First-principles data

r²SCAN ΔSCF on r²SCAN+rVV10 geometries run on Ru(0001) (clean surface), C atom (bonded to H, 2 C and Ru; one of 5 alike) of intact adsorbed RuCp2, areal coverage of 0.99 per square nanometer (remark: not checked against measurements; partly dissociated, with a bond stretched by over 18%; a charge-transfer final state, so the main line may lie higher) finished: C 1s CLS (reference: C bonded to H, 2 C and Ru in RuCp2 gas, adsorbate-free surface WF added) = -0.21 eV, final-state (screening) part of the C 1s shift (relative to C bonded to H, 2 C and Ru in gaseous RuCp2, after adding the adsorbate-free surface's work function) = -2.32 eV
r²SCAN+rVV10 run on bilayer of MoSiGeN4 (N-Si-N-Mo-N-Ge-N from the bottom) in AbBcBbA CaAbAaC stacking, site order: bottom to top, uppercase = anion finished: distance from the top atomic plane of the lower layer to the bottom atomic plane of the upper layer = 2.916 angstrom, interlayer shear mode of rigid layers = 18.5 cm^-1, ω_LBM (rigid layers) = 30.6 cm^-1
HSE run on tetragonal (P42/nmc) HfO2 with C on 1.56% of the anion sites and compensating vacancies on 1.56% of the O sites, stress-free, Hf32CO62 cell (remark: the same calculation in r2SCAN+rVV10 missed its lab check; the tetragonal cell is distorted, and is tetragonal only on average; the cell is held, and may deform if free; functionals disagree widely) finished: average clamped static dielectric constant = 39.9, smallest principal component of the clamped static dielectric tensor = 19.1, intermediate principal clamped static permittivity ε^S = 40.3, largest principal static ε_r at constant strain = 60.4
RPBE on rescaled rev-vdW-DF2 geometries run on Zn_Zr defect 4.6 Å beneath the Si-terminated (021) surface of ZrSi2, axes c < a < b, Zn relaxes off the site (remark: the same calculation in rev-vdW-DF2 missed its lab check on pure metals) finished: substitution energy of Zn for Zr relative to bulk Zn and bulk Zr = 3.88 eV
r²SCAN on r²SCAN+rVV10 geometries run on GaAs(110) with coadsorbed OH and H, one on each first-layer Ga and As atom, respectively, surface O atom (bonded to Ga, and to W of the adsorbate; 0.1 Å below the adsorbate-free surface's top heavy atom) beside the adsorbed product of the step O-H* + WF6 → O-WF5* + HF, areal coverage of 0.74 per square nanometer (remark: the surface is metastable, as it has a lower form; the product may have lower forms) finished: Bader charge on O in the ground state = -1.07 e
r²SCAN run on amorphous In-Ga-Zn oxide (In:Ga:Zn = 2:3:1), Ga atom (bonded to 4 O; 3.72 Å from the defect) at interstitial H (charge -1; as a hydroxyl; nearest metals Ga at 2.3 Å, Ga at 2.3 Å, Ga at 2.7 Å, In at 2.8 Å and In at 2.9 Å) (remark: such values missed their lab check; a learned potential made the glass; metals trap two of the electrons, and in HSE06 such forms are almost never as stable as charge +1) finished: C_Q(⁷¹Ga) = 18.9 MHz, electric-field-gradient (EFG) asymmetry η = 0.83
HSE06 on r²SCAN geometries run on amorphous Ga-Zn oxide (Ga:Zn = 1:5), O atom (bonded to 4 Zn; 3.71 Å from the defect) at an O vacancy (charge +2; the missing O was bonded to 1 Ga and 3 Zn; nearest metals Ga at 2.0 Å, Zn at 2.1 Å, Zn at 2.6 Å, Zn at 2.7 Å and Ga at 3.2 Å) (remark: such values missed their lab check; a learned potential made the glass) finished: oxygen-17 quadrupolar coupling C_Q = 2.61 MHz
HSE06-D3(BJ)//r²SCAN+rVV10 run on alpha-cristobalite SiO2 (101) surface, single silanol coverage 4.9 /nm², reaction O-VCl3* + H2O → O-VCl2(OH)* + HCl (co-reactant's ligand exchange; following O-H* + VCl4 → O-VCl3* + HCl; the grafted V is bonded to one O and one OH of the surface), 1.63 nm² surface cell (remark: not checked against measurements) finished: E_ads before reaction (negative = bound) = -1.04 eV, energy of reaction between isolated reactants and isolated products = 0.09 eV, reaction energy at the most stable site found, from separated reactants to separated products = -0.01 eV, E_rxn with the gaseous product still adsorbed, relative to the separated reactants = -0.40 eV, ΔE_des of the gaseous product = 0.49 eV
r²SCAN+rVV10 run on bulk LiF (Fm-3m), etch reaction LiF(s) + DME(g) → LiF(DME)(g) (DME = 1,2-dimethoxyethane) finished: ΔE_rxn per atom removed (overall reaction) = 1.77 eV
rev-vdW-DF2 run on unmodified copper (100), ordered monolayer of the sulfonic acid C10H5F17O3S (R-SO3H → RSO3* + ½ H2, R = 1H,1H,2H,2H-perfluorodecyl), 1-molecule cell, 2.25 molecules/nm² (remark: not checked against measurements) finished: energy of reaction per attached molecule starting from the unfunctionalised substrate and the gas (negative if downhill) = -1.81 eV, reaction energy per unit area relative to the uncoated surface and gas-phase molecules (negative = favorable) = -4.1 eV/nm², bare-surface work function Φ_0 = 4.81 eV
r²SCAN run on V_Si(H)_4 defect near the interface of a SiO2 overlayer on Si-strained Si0.75Ge0.25(001), d_int = 3.5 Å (in Si0.75Ge0.25, from interface #1) (remark: one site in one model; a nearby site is lower; a lower state of another sort isn't counted; includes a wider rearrangement of the stack; not checked against measurements) finished: E_b relative to 4 free H atoms (positive if bound), at fixed charge q = 0 = 12.06 eV, E_b(4 H), free-atom reference, positive if bound, E_F at E_V(Si0.75Ge0.25) = 12.06 eV, dissociation energy into 4 free H atoms, Fermi level at midgap of Si0.75Ge0.25 = 12.01 eV
r²SCAN+rVV10 run on Ge(100)-(2×1), with one SH and one H on each dimer, and every SH on the same side of the row, band of the S-H stretch of SH bonded to Ge (mixed with the S-H stretch of weakly hydrogen-bonded SH bonded to Ge; 2 modes per cell) at the reacting site before the step S-H* + Hf(NMe2)4 → S-Hf(NMe2)3* + HNMe2, 1.3 nm² cell finished: mean harmonic wavenumber weighted by IR intensity = 2628 cm^-1, harmonic frequency with H replaced by D = 1887 cm^-1
r²SCAN with HSE06 band edges run on OZn, interstitial Pt, optimal growth conditions for doping, Pt at 0 eV on a chemical-potential scale where the pure element is 0 (remark: a lower state may be missing; not checked against measurements) finished: E_form at the VBM (q = +1) = 2.75 eV, E_form at the VBM (q = 0) = 4.28 eV, defect formation energy at mid-gap = 4.03 eV
LAK on r²SCAN geometries run on gallium zinc oxide (amorphous, 2 Ga per 1 Zn), Ga atom (neighbours O at 1.83, 1.85 and 1.94 Å; H at 1.58 Å; nearest metal Ga at 2.95 Å; 1.58 Å from the defect) at interstitial H (charge -1; as H on metal; nearest metals Ga at 1.6 Å, Zn at 2.1 Å, Zn at 2.8 Å, Ga at 2.9 Å and Zn at 3.5 Å) (remark: such values missed their lab check; a learned potential made the glass; usually not the lowest form at this charge; includes a lasting rearrangement of the glass; the sign means little, as η is near 1) finished: C_Q(⁷¹Ga) = -15.3 MHz, electric-field-gradient (EFG) asymmetry η = 0.99
rev-vdW-DF2 run on dissociation of adsorbed Rh(CH2CHCH2)(CH2CHCH) into adsorbed Rh(CH2CHCH2) and CH2CHCH on mixed Al/Rh-terminated RhAl(110) precovered with 11.9 aluminum atoms per nm², surface cell area 1.01 nm² (remark: DFT didn't follow the whole path) finished: d_TS(Rh-C), breaking bond = 2.97 angstrom, magnitude of the TS imaginary frequency with the slab atoms held fixed = 35 cm^-1, net charge on the adsorbate at the saddle point (Bader partitioning) = -4.09 e, E_ZPE(TS) − E_ZPE(IS) = -0.05 eV
HSE06 on r²SCAN+rVV10 geometries run on wurtzite AlN with Mg on 8.33% of the cation sites and Si on 8.33% of the cation sites, (0001) film at -1% biaxial strain, one quasi-random Al40Mg4Si4N48 cell, lowest unconstrained path found for polarization reversal in 48 formula units (remark: not checked against measurements) finished: polarization switching barrier = 83.5 meV per formula unit